1. La3GdO6 in P3m1, No. 156: r²SCAN net spin moment 0.00 μ_B/atom
2. CrGeO4 in I4_1/a, No. 88, transition: Curie: r²SCAN+U fit to orders, Monte Carlo Curie temperature from energy mapping 228 K
3. lead orthovanadate in R-3m, No. 166: r²SCAN formation energy per atom -2.05 eV/atom; vs experiment: Pb3V2O8 (P21/c): formation enthalpy -2374 kJ/mol (298 K)
4. Zr3Ir2Al in Fd-3m, No. 227: PBEsol, Reuss's bound at 300 K Reuss lower bound on the bulk modulus at T = 300 K from GGA-PBEsol 173 GPa
5. Na2NiAlO4 in P-1: r²SCAN+U formation energy per atom -2.11 eV/atom
6. Cu3FeCl6 in R-3, No. 148: r²SCAN+rVV10 net spin moment 0.00 μ_B/atom
7. Eu5Nb4MoO20 in C2/c: r²SCAN (remark: the magnetic order is undecided) net spin moment 1.03 μ_B/atom
8. BaBiF5 in C2/c, No. 15: PBE net spin moment 0.00 μ_B/atom
9. platinum monosulfide in P4_2/mmc, No. 131: r²SCAN ρ_calc 10.10 g/cm³, atomisation energy per atom 4.86 eV/atom; vs experiment: density 10.04 g/cm³ (300 K), cohesive energy 921 kJ/mol (heats of formation)
10. MoNiP in P-62m, No. 189: PBE theoretical bandgap 0.00 eV; vs experiment: band gap 0 eV (Fe2P type, a metal, no gap)
11. Na4HgCd2Zn in P-4m2: r²SCAN ρ_calc 5.32 g/cm³, E_compound − E_competing phases 51 meV atom⁻¹, atomisation energy per atom 1.13 eV/atom, electronic DOS g(EF) 0.39 per eV per atom
12. CuRuO3 in Im-3, No. 204: r²SCAN net spin moment 0.30 μ_B/atom
13. Na3ScThO5 in Cm, No. 8: r²SCAN formation energy per atom -2.88 eV/atom
14. tetragonal samarium vanadate in I4_1/amd, No. 141: PBE (remark: 4f levels left out) theoretical bandgap 2.93 eV
15. VFeRu2 in Fm-3m, No. 225: r²SCAN cell volume per atom 13.3 Å^3/atom
16. FeCoAl5 in Cm, No. 8: r²SCAN modulus of rigidity 83 GPa, Young's modulus 202 GPa